Computed values

| Compound | Space group | System | Theory | Remark | Result |
|---|---|---|---|---|---|
| Ga-doped 3C-SiC (F-43m) with 6.25% of the C sites substituted (3.0×10²¹ cm⁻³) | - | periodic array of neutral dopants, at the undoped r2SCAN lattice, no spin-orbit coupling | HSE06 on r2SCAN geometries | not checked against measurements; its carriers are neither clearly free nor bound; the valence band edge is ill-defined | computed mean energy of the Ga p level in the gap (above the valence band edge) 1.01 eV; computed bottom of the Ga p level in the gap (above the valence band edge) 0.97 eV; computed top of the Ga p level in the gap (above the valence band edge) 1.07 eV; electron occupancy of the Ga p-derived defect level in the gap 100 %; share on Ga of the Ga p level in the gap 31 % |
| MoCl on the Si-terminated tetragonal MoSi2(112) surface at an initial O coverage of 12.1 atoms/nm² | - | 1.24 nm² cell | optB88-vdW//rev-vdW-DF2 | the same calculation in rev-vdW-DF2 missed its lab check on clean surfaces; the surface itself rearranges; the layer rearranges into a higher form than its reference, and a lower one may exist; an adsorbed atom has sunk below the surface; the layer has a lower arrangement that the search missed; may include a further rebuilding of the surface | energy of formation from Mo(s), HCl(g) and H2(g) 0.62 eV; change in adsorbate binding energy from the clean surface (positive = weakened, negative = strengthened) 2.10 eV |
| gaseous Ir(nbd)(C5H5) | - | from the crystal with space group C2/c, 8 formula units per primitive cell, hypothetical packing copied from the Co analogue, an ordered model of a disordered crystal | rev-vdW-DF2 | - | magnitude of the molecular dipole 0.27 D; average iridium–carbon bond length 2.201 Å |
| breaking of the Si–Ge bond in the SiGe model compound Si(GeH3)(OH)2-GeH3 by HF combined with ethanoic acid under aqueous conditions | - | 3 further explicit waters, etchant at 1 mol/L, its parts already together, associative path | LC-ωPBE-D3(BJ)/SMD//B3LYP-D4 | this method missed its lab check; the change with temperature is unreliable; ωB97M-V's barriers for Ge and SiGe are far above those from measured etch rates | decadic logarithm of the Eyring–Polanyi rate per bond in s⁻¹ at 80 °C with the pre-formed etchant complex at 1 mol dm⁻³ 0.7 |
| production of CF3⁻ plus Si(CF3) by dissociative attachment of a free electron to vapor-phase Si(CF3)2 | - | - | CCSD(T)//ωB97X-D3(BJ) | not checked against measurements | thermochemical onset at 0 K 1.21 eV |
| amorphous Ga-Zn mixed oxide with a molar Ga-to-Zn ratio of 1:5 | - | Zn atom (with a share of the trapped electrons; neighbours O at 1.99, 1.99 and 2.04 Å; nearest metal Ga at 2.41 Å; 4.89 Å from the defect) at an O vacancy holding one H (charge -1; as H on metal; the missing O was bonded to 1 Ga and 2 Zn; nearest metals Zn at 1.8 Å, Zn at 2.1 Å, Zn at 2.7 Å, Zn at 2.7 Å and Ga at 2.9 Å) | r2SCAN | not checked against measurements; a learned potential made the glass; metals trap two of the electrons, and in HSE06 such forms are almost never as stable as charge +1; without the cell's charged background, about 0.2 eV higher per unit of positive charge; with the core hole its sign may differ | Zn 1s binding energy shift without final-state effects, relative to the Zn average in the defect-free film 0.74 eV; initial-state zinc 1s core-electron binding energy minus that of the same atom without the defect 0.75 eV |
| amorphous Si36N22C28H54 (SiCN:H, [H] = 39 at.%) | - | reaction Si-CH3 + H2 → Si-H + CH4 of one molecule with one Si-CH3 bond, at one 1.87 Å bond picked as typical, with the attacked Si bonded to 2 N and 2 C, and the leaving C to 3 H and 1 Si at angles of 107°, 111° and 115° to the bond, before the molecule comes | r2SCAN+rVV10 | the glass is a bond-switching model | net atomic charge on the attacked Si (Bader) 2.91 e; net atomic charge of the leaving C from Bader analysis -0.72 e |
| GeH4 adsorbate on a hydroxylated monoclinic ZrO2(-111) surface with a bridging OH coverage of 4.5 per nm² | - | coverage 0.75 per nm², intact | r2SCAN+rVV10 | - | shortest bond from adsorbate H to surface Zr 2.48 Å; largest Ge-H bond length change upon adsorption 0.014 Å |
| monoclinic HfO2(001) film with TaN(001) top and bottom electrodes | - | Ta atom (bonded to 6 N at 2.13 to 2.37 Å; 4.3 Å into the electrode from the electrode's outer plane) in a stack | r2SCAN ΔSCF | atoms' shifts narrowly missed their lab check; one small model of the interface; the stack has a lower, rebuilt form | Ta 4f BE shift vs. TaF5(g) (solid from EF, gas from E_vac) -11.65 eV; Ta 4f core-level shift relative to the mean binding energy inside the electrode 0.30 eV |
| gas-phase dissociative ionization e⁻ + LaCl3(SMe2) → LaCl2(SMe2)⁺ + Cl + 2 e⁻ | - | - | r2SCAN-D4//ωB97X-D3(BJ) | not checked against measurements | thermochemical onset at 0 K 10.57 eV |
| Br-covered Au(100) at a coverage of 8.9 Br atoms/nm², starting from the clean surface | - | 1.34 nm² cell | r2SCAN+rVV10 | a rebuilt layer, which a real surface needn't reach; from a provisional projection | average ICOHP per intact Au–Au back bond before the surface is modified, for a lifted surface Au that goes on to bind 2 added Br -0.83 eV; ICOHP_avg of the unbroken back bonds to Au following modification (raised surface Au bearing 2 added Br) -1.17 eV |
| bare TiSi2 (001) substrate (C54 phase) | - | Ge atom (in GeH3; bonded to 3 H, and to Si and Ti of the surface) of reacted GeH4 (split into GeH3 (on Si and Ti) and H (on Si and Ti)), coverage 0.64 per nm² | r2SCAN ΔSCF on r2SCAN+rVV10 geometries | its lab check passed, but had no case like this; the thin slab distorts; the surface is metastable, as it has a lower form; a 3p hole stands in for the 3d one; other products may be lower | Ge 3d5/2 BE (vs. EF, one-point calibration to experiment) 29.77 eV |
| nitrogen incorporated in place of oxygen in an amorphous Ga-Zn-O network (Ga-to-Zn ratio of 2 to 1) | - | at an O site originally bonded to Ga at 1.84 Å, Ga at 1.86 Å, Ga at 1.87 Å | DD-PBE0 | a learned potential made the glass; not checked against measurements, and a related check on crystals missed; one site in one model | incorporation energy of ½N2 into the O vacancy (initial charge 0, final charge -1, Fermi energy at the CBM, negative if exothermic) -2.10 eV; incorporation energy of ½N2 into the O vacancy (initial charge +2, final charge -1, Fermi energy at the CBM, negative if exothermic) -4.95 eV |
| amorphous SrTiO3 | - | reaction Sr-O + H2O → Sr-OH + H-O of one molecule with one Sr-O bond, at one 2.76 Å bond picked for a low transition state, with the attacked Sr bonded to 7 O, and the leaving O to 2 Ti and 2 Sr at angles of 93°, 95° and 135° to the bond | transition-state theory on r2SCAN+rVV10 | not checked against measurements; a learned potential made the glass; other bonds change too; the attacked bond doesn't fully break; no tunnelling or back reaction | log10 of the attempt frequency in s⁻¹ at 25 °C, including the zero-point energy factor 14.7; log10 of the attempt frequency in s⁻¹ at 400 °C, including the zero-point energy factor 13.7; log10 of the attempt frequency in s⁻¹ at 900 °C, including the zero-point energy factor 13.5 |
| wurtzite cadmium selenide | - | B at the Se position (B_{Se}) | r2SCAN+rVV10 | - | nearest-neighbour distance dNN of B (neighbour: Se), charge +3 1.99 Å; displacement of B from the lattice site in charge state +3 2.85 Å |
| diffusion of the interstitial C along the Σ3 (112)[1-10] symmetric tilt grain boundary in CsCl-type RuAl | - | - | r2SCAN | not checked against measurements | migration barrier along [1-10] 2.22 eV; migration barrier along [11-1] 2.83 eV; lowest-direction migration energy relative to bulk 0.50 eV; migration barrier in the easiest direction minus the bulk's, plus the segregation energy -0.88 eV |
| the gas-phase dissociation AlCl2(StBu) → AlCl2 + StBu | - | - | PBE0-D3(BJ)//ωB97X-D3(BJ) | not checked against measurements | BDE at 0 K 3.73 eV |
| O at an interstitial site in amorphous In-Ga-Zn oxide (In:Ga:Zn = 2:1:3 at. ratio) | - | at a site where it rests at charge 0 as a peroxide ion, with O bonded to Zn at 1.99 Å, Zn at 2.01 Å, Zn at 2.41 Å, and O bonded to Zn at 2.05 Å, Zn at 2.18 Å, In at 2.27 Å | r2SCAN | a learned potential made the glass; not checked against measurements, and a related check on crystals missed; a single hole may be bound too weakly; one site in one model; includes a lasting rearrangement of the glass | (0/−1) acceptor level below the conduction band 0.35 eV; (−1/−2) double acceptor level below the conduction band 0.42 eV; (0/−1) acceptor level above the valence band 0.65 eV; (−1/−2) double acceptor level above the valence band 0.58 eV |
| gas-phase reaction H2O + Si(OH)3(Si(OH)3) → SiH(OH)3 + Si(OH)4 | - | second reactant: a molecular model of an oxygen vacancy, which is an Si-Si bond; surface modeled: silica | CCSD(T)//ωB97X-D3(BJ) | not checked against measurements | enthalpy of reaction at 298 K -140.9 kJ/mol |
| zinc-blende GaAs | F-43m | interstitial C, charge +1, spin 1/2, about C2v symmetry, nucleus: As with 1 C at 1.92 Å and 3 Ga at 2.46 to 2.61 Å, 1.92 Å from the atom with the most spin, mean of 2 alike | HSE06 | the isotropic part lacks core polarization; in a test radical the isotropic part was over 25% off the all-electron value | smallest-magnitude principal value of the ⁷⁵As hyperfine tensor -24.9 MHz; intermediate-magnitude principal value of the ⁷⁵As hyperfine tensor -33.8 MHz; principal HFCC A(⁷⁵As), greatest in magnitude -53.5 MHz |
| benzotriazole adsorbed on diamond(100)-(2×1), with one H on each dimer atom | - | coverage 0.99 per nm², intact | r2SCAN+rVV10 | not checked against measurements | energy of adsorption, negative when adsorption is favorable -0.59 eV |
| borophosphosilicate glass (Si28B6P4O75, B:P:Si = 3:2:14) | - | reaction B-O + H2 → B-H + H-O of one molecule with one B-O bond, at one 1.37 Å bond picked as typical, with the attacked B bonded to 3 O, and the leaving O to 1 B and 1 Si at an angle of 138° to the bond | PBE0-D3(BJ) on r2SCAN+rVV10 geometries | the glass is a bond-switching model | computed zone-center band gap of the bare supercell before adding the molecule 7.73 eV; computed band gap Eg of the simulation cell (Γ point, pre-reactive complex) 7.83 eV; computed band gap Eg at Γ for the transition structure 7.75 eV; computed cell bandgap at the Γ point after the reaction 7.81 eV |
| free-standing (001) slab of tetragonal (P42/nmc) HfO2 with 6 cation layers | - | indexed on a 3.6 × 3.6 × 5.2 Å cell, with 1 NH3 taken up on each face per 25 Å² cell | LDA on r2SCAN+rVV10 geometries | not checked against measurements; the film left that phase as it relaxed, and what it became depends on the search; sensitive to the arrangement of H | vacuum-level difference ΔE_vac between the two sides (absolute value) 0.01 eV |
| reaction Ru(dmbd)(CO)3* → Ru(CH3C(CH)C(CH2)CH3)(CO)3* + H* on Ru(0001) precovered with 7.5 O per nm² | - | 1.59 nm² cell, dmbd: 2,3-dimethylbutadiene | optB88-vdW//rev-vdW-DF2 | the same calculation in rev-vdW-DF2 missed its lab check on clean surfaces' barriers | saddle-point energy with respect to the gaseous reactant -1.27 eV |